r2SCAN+U run on Sr8V6O19 [C2] finished: compression modulus = 141 GPa
r2SCAN+U+rVV10 run on KCdMnBr5 [C2/c, #15] finished: ΔE_hull = 60 meV/atom, theoretical density = 3.94 g/cm^3
r²SCAN run on Sr2Pt4Ga3Ge [P-4m2, #115] finished: average Bader charge of Sr = 1.44 e, average Bader charge of Pt = -1.18 e, average Bader charge of Ga = 0.52 e, average Bader charge of Ge = 0.26 e
r²SCAN run on Fe2PdPt9 [P4/mmm] finished: average Bader charge of Fe = 1.05 e, average Bader charge of Pd = 0.15 e, average Bader charge of Pt = -0.25 e